DFT results

| compound | symmetry | case | functional | remark | result |
|---|---|---|---|---|---|
| In2GaS | Cmcm | -3% biaxial strain in the (010) plane, other dimensions held | r2SCAN | doubtful | strain energy per atom 16.02 meV atom⁻¹ |
| CdZrN2 | P3m1 | on the lattice of ZnZrN2 | r2SCAN | - | stiffness matrix element C44 -82.29 GPa |
| Na2SrBe2F8 | R-3m | - | HSE06 | - | calculated Eg 9.34 eV |
| Ca5In4Al | P4/mmm | on the lattice of Ca5Mg4Al | PET-OMAD-S (machine-learned potential) | - | Hill-averaged shear modulus GH 15.25 GPa; aggregate Young's modulus Y (VRH) 38.32 GPa; stiffness matrix element C11 34.67 GPa; stiffness matrix element C12 20.38 GPa; stiffness matrix element C13 23.30 GPa; stiffness matrix element C33 32.21 GPa |